Calculated properties

Calculations on a surface O atom (bonded to 3 Ti, and to Ga of the adsorbate; level with the adsorbate-free surface's top heavy atom) beside intact adsorbed GaEt3 on TiN(111) slab capped by a complete O plane in place of the next N plane, with one O–H bond per three capping O atoms (coverage 1.08 per nm²) with r2SCAN on r2SCAN+rVV10 geometries (remark: an idealized termination) yield a net Bader charge of the oxygen atom in the ground state of -1.29 e and an O Bader charge (core-hole state, incl. hole charge) of -0.85 e.
With r2SCAN on r2SCAN+rVV10 geometries, we obtain for an O atom (in C3H9AlNO; bonded to C and Al; accepting 2 H bonds from N) of the adsorbed product of the step N-AlMe(OiPr)* + NH3 → N-Al(NH2)(OiPr)* + CH4 (earlier: AlMe2(OiPr) monomer binds at N-H and loses Me as CH4) on AlN(10-10) with coadsorbed NH2 and H, one on each first-layer Al and N atom, respectively (coverage 1.08 per nm²) (remark: the product may have lower forms) a net Bader charge of the oxygen atom in the ground state of -1.38 e, an O Bader charge (core-hole state, incl. hole charge) of -0.79 e and an increase in the adsorbate's Bader electron population with the core hole (an overestimate of the charge transfer) of 0.15.
With r2SCAN on r2SCAN+rVV10 geometries, we obtain for an O atom (in a molecule with no bond to the surface; bonded to C; accepting 2 H bonds from O) of intact adsorbed EtCOOH on OH-terminated α-cristobalite SiO2(101) bearing 4.9 single Si–OH groups per square nanometer (coverage 0.61 per nm²) a net Bader charge of the oxygen atom in the ground state of -1.24 e, an O Bader charge (core-hole state, incl. hole charge) of -0.70 e and an increase in the adsorbate's Bader electron population with the core hole (an overestimate of the charge transfer) of 0.10.
With r2SCAN on r2SCAN+rVV10 geometries, we obtain for a surface O atom (bonded to H, Ga and In; 0.3 Å below the surface's top heavy atom; one of 2 alike) of amorphous InGaZnO4 with 6.9 OH per nm² (remark: one small patch, and a learned potential made the glass; the surface is metastable, as it has a lower form) a net Bader charge of the oxygen atom in the ground state of -1.29 e, an O Bader charge (core-hole state, incl. hole charge) of -0.79 e and a CLS_max − CLS_min for O 1s over like atoms (initial state) of 0.19 eV.
With r2SCAN on r2SCAN+rVV10 geometries, we obtain for an O atom (bonded to Mo, and to Ga of the surface; one of 2 alike) of intact adsorbed MoO2Cl2 on bare GaAs(110) (coverage 0.74 per nm²) a net Bader charge of the oxygen atom in the ground state of -0.92 e.
Calculations on Se on the O site (Se_O) in bixbyite diindium trioxide (charge 0) with r²SCAN yield a q_Bader(O) for one atom 3.2 Å from the defect center of -1.28 e, a q_Bader(O) for one atom 3.3 Å from the defect center of -1.29 e, a ⟨q_Bader⟩ over 2 O atoms at 3.4 Å from the defect centre of -1.29 e, a ⟨q_Bader⟩ over 2 O atoms at 3.6 Å from the defect centre of -1.28 e, a q_Bader(O) for one atom 4.3 Å from the defect center of -1.27 e and a q_Bader(O) for one atom 4.4 Å from the defect center of -1.28 e.
With r2SCAN on r2SCAN+rVV10 geometries, we obtain for an O atom (bonded to Mo) of intact adsorbed MoO2Cl2 on fluorine-terminated m-HfO2(001) with a bridging F density of 7.6 nm⁻² (coverage 0.95 per nm²) (remark: one of several forms of this termination; the surface is metastable, as it has a lower form; partly dissociated, with a bond stretched by over 18%) a net Bader charge of the oxygen atom in the ground state of -0.69 e, an O Bader charge (core-hole state, incl. hole charge) of -0.46 e and an increase in the adsorbate's Bader electron population with the core hole (an overestimate of the charge transfer) of 0.29.
With r²SCAN, we obtain for Cu on Zr's site in monoclinic ZrO2 (space group P21/c) (charge -3, atom: O with 2 Zr at 1.96 to 2.05 Å and 1 Cu at 1.97 Å, 2.0 Å from the defect) a net Bader charge on O in the ground state of -1.26 e and a change in O Bader charge relative to the perfect crystal of 0.04 e.
With r²SCAN, we obtain for Y on Ga's site in beta-Ga2O3 (space group C2/m) (charge 0, on the Ga site with 6 O at 1.94 to 2.07 Å, atom: O with 3 Ga at 1.86 to 1.98 Å, 3.1 Å from the defect) a net Bader charge on O in the ground state of -1.31 e and a change in O Bader charge relative to the perfect crystal of -0.01 e.
Calculations on a surface O atom (bonded to 3 Al; 2.8 Å below the surface's top heavy atom; O-Al 1.74 to 1.84 Å; one of 3 alike) of amorphous Al2O3 with 7.2 OH per nm² with r2SCAN on r2SCAN+rVV10 geometries (remark: one small patch, and a learned potential made the glass; the surface is metastable, as it has a lower form) yield a net Bader charge of the oxygen atom in the ground state of -1.65 e, an O Bader charge (core-hole state, incl. hole charge) of -0.92 e and a CLS_max − CLS_min for O 1s over like atoms (initial state) of 0.30 eV.
With r²SCAN, we obtain for Zn on the Mg site (Zn_Mg) in B1 magnesium monoxide (charge 0) a ⟨q_Bader⟩ over 6 O atoms at 2.1 Å from the defect centre of -1.61 e and a ⟨q_Bader⟩ over 9 Mg atoms at 3.0 Å from the defect centre of 1.67 e.
With r2SCAN on r2SCAN+rVV10 geometries, we obtain for an O atom (in CH3O; bonded to C, and to Si of the surface) of reacted MeOH (split into CH3O (on Si) and H (on N)) on clean (0001) surface of β-Si3N4 (coverage 0.67 per nm²) (remark: the surface is metastable, as it has a lower form; other products may be lower) a net Bader charge of the oxygen atom in the ground state of -1.41 e, an O Bader charge (core-hole state, incl. hole charge) of -0.79 e and an increase in the adsorbate's Bader electron population with the core hole (an overestimate of the charge transfer) of 0.19.
With r²SCAN, we obtain for a defect pair of a vacancy on the O sublattice and a H interstitial (V_O–H_i) in wurtzite zinc monoxide (charge +1, atom: O with 4 Zn at 1.91 to 2.02 Å, 3.2 Å from the defect) (remark: the H fills the vacancy) a net Bader charge on O in the ground state of -1.27 e and a change in O Bader charge relative to the perfect crystal of 0.00 e.
With r²SCAN, we obtain for F on O's site next to interstitial H in anatase TiO2 (space group I41/amd) (charge +2, atom: O with 1 H at 0.98 Å and 3 Ti at 2.08 to 2.19 Å, 1.0 Å from the defect) a net Bader charge on O in the ground state of -1.33 e and a change in O Bader charge relative to the perfect crystal of -0.17 e.
Calculations on a surface O atom (bonded to 3 Mo, and to Hf of the adsorbate; 0.1 Å above the adsorbate-free surface's top heavy atom; one of 2 alike) beside intact adsorbed HfCl4 on Mo(110), with half a layer of O in threefold hollows (2×1) (coverage 0.89 per nm²) with r2SCAN on r2SCAN+rVV10 geometries (remark: at best metastable, as a reacted form is lower) yield a net Bader charge of the oxygen atom in the ground state of -1.22 e and an O Bader charge (core-hole state, incl. hole charge) of -0.81 e.
With r2SCAN on r2SCAN+rVV10 geometries, we obtain for a surface O atom (bonded to Si, and to Hf of the adsorbate; level with the adsorbate-free surface's top heavy atom) beside the adsorbed product of the step O-H* + HfCl4 → O-HfCl3* + HCl on dimerized (100) face of Si0.5Ge0.5, each dimer carrying OH on its silicon atom and H on its germanium atom, with the OH groups zigzagging from side to side along the row (coverage 0.82 per nm²) (remark: one random arrangement of the alloy; the product may have lower forms) a net Bader charge of the oxygen atom in the ground state of -1.41 e and an O Bader charge (core-hole state, incl. hole charge) of -0.84 e.
Calculations on an O atom (bonded to 2 Si at 1.62 to 1.71 Å with an angle of 96°; 2.6 Å from the defect's centre; 3.8 Å into the amorphous SiO2 from the electrode's outer plane) at interstitial O (2.0 Å into the amorphous SiO2 from the electrode's outer plane) in a stack of a-SiO2 between two TiN(001) contacts (1.7 extra O/nm²) with r²SCAN (remark: one small model of the interface) yield a ground-state net Bader charge on the oxygen atom of -1.65 e and an electron gain Δn at the core-hole site (bands within ~1 eV of E_F) of 0.00.
Calculations on the bound vacancy–oxygen pair in cubic Rh (elemental rhodium) (space group Fm-3m, no. 225) (O next to 3 Rh) with r²SCAN yield a net Bader charge of oxygen of -0.79 e and a QTAIM atomic basin volume of O of 9.2 Å3.
With r²SCAN, we obtain for a defect pair of Ga on the Ge site and a vacancy on the O sublattice (Ga_Ge–V_O) in rutile germanium(IV) oxide (charge +1) a ⟨q_Bader⟩ over 2 O atoms at 3.5 Å from the defect centre of -1.27 e, a q_Bader(Ge) for one atom 3.6 Å from the defect center of 2.60 e, a q_Bader(O) for one atom 3.7 Å from the defect center of -1.27 e, a q_Bader(O) for one atom 4.2 Å from the defect center of -1.30 e and a q_Bader(O) for one atom 4.7 Å from the defect center of -1.31 e.
With r²SCAN, we obtain for B on the Si site (B_Si) in hafnon (hafnium(IV) silicate) (charge -1) a ⟨q_Bader⟩ over 4 O atoms at 1.5 Å from the defect centre of -1.42 e, a ⟨q_Bader⟩ over 2 Hf atoms at 2.8 Å from the defect centre of 2.73 e, a ⟨q_Bader⟩ over 4 O atoms at 3.3 Å from the defect centre of -1.48 e, a ⟨q_Bader⟩ over 4 Hf atoms at 3.5 Å from the defect centre of 2.73 e, a q_Bader(O) for one atom 3.5 Å from the defect center of -1.48 e and a q_Bader(Si) for one atom 3.6 Å from the defect center of 3.19 e.
With r²SCAN, we obtain for a N interstitial (N_i) in monoclinic HfZrO4 (hafnium zirconate) (space group Pc, no. 7) (polar orthorhombic phase, Hf and Zr in alternate (001) planes, charge +3, atom: O with 1 N at 1.43 Å, 2 Hf at 2.17 to 2.61 Å and 1 Zr at 2.39 Å, 1.4 Å from the defect) a net Bader charge on O in the ground state of -0.84 e and a change in O Bader charge relative to the perfect crystal of 0.48 e.
Calculations on an extra O atom in amorphous Ir45Ta55 (in one cell, at the most stable site, with nearby atoms Ta 2.05, Ta 2.07, Ta 2.08, Ta 2.10 Å away) with r²SCAN (remark: a learned potential made the glass) yield a QTAIM charge on O of -1.33 e, an approximate partial molar volume of oxygen (per atom) of 9.8 Å3 and a largest displacement of any host atom (here Ta) of 0.40 Å.
Calculations on an O atom (bonded to 2 Si at 1.61 to 1.63 Å with an angle of 146°; 5.3 Å into the amorphous SiO2 from the electrode's outer plane) in a stack of amorphous SiO2 between TaN(001) electrodes with 4.0 more O per nm² with r²SCAN (remark: one small model of the interface) yield a ground-state net Bader charge on the oxygen atom of -1.68 e and an electron gain Δn at the core-hole site (bands within ~1 eV of E_F) of 0.00.